Q: What does DFT (r2SCAN) give for tetragonal Ta₅W₄(301) (I4/mmm, No. 139)?
A: The surface formation energy is 3.0 J/m^2.

Q: What does r2SCAN+rVV10 give for monoclinic In₃AsP₂(010) (Cc, No. 9)?
A: The surface formation energy is 0.8 J/m^2.

Q: What does DFT (r2SCAN) give for tetragonal Ba₂Ag₃InSn₄(112) (P4̄m2, No. 115)?
A: The surface formation energy is 0.6 J/m^2.

Task: estimate the r2SCAN+U result for the (01-15) surface of MnTiO3 (R3c).
Answer: surface formation energy 1.3 J/m^2